First-principles data

The reaction O-[C3H9Si]* + Y(MeCp)3 → O-Y(MeCp)2* + [C3H9Si]MeCp (Y(MeCp)3 = tris(methylcyclopentadienyl)yttrium) at a full inhibitor layer of (dimethylamino)trimethylsilane (bound by SiMe3(NMe2) + H* → SiC3H9* + C2H7N; 2.5 per nm²), less one molecule per cell, on a-HfO2 (6.7 OH/nm²) (at a gas pressure of 10 Pa, in a 1.19 nm² simulation cell) was studied in transition-state theory on r2SCAN+rVV10 (remark: not checked against measurements; a higher saddle may lie on the way; a spectator ligand has slipped on or left its metal; one patch of a glass that a learned potential made; with estimated vibrations), where its log10 of the net rate per site in s⁻¹ at 150 °C, for this reaction in the absence of competing ones equals -33.6, its log10 of the net rate per site in s⁻¹ at 250 °C, for this reaction in the absence of competing ones equals -27.8 and its log10 of the net rate per site in s⁻¹ at 350 °C, for this reaction in the absence of competing ones equals -23.9.